First-principles data

Q: What does HSE06 hybrid DFT give for CaIn2TeS3 [C2] (remark: doubtful: the cell and its end members may not have kept one structure)?
A: The enthalpy of mixing ΔH_mix from the I422 end members CaIn₂Te₄ and CaIn₂S₄ is 23.63 meV per atom.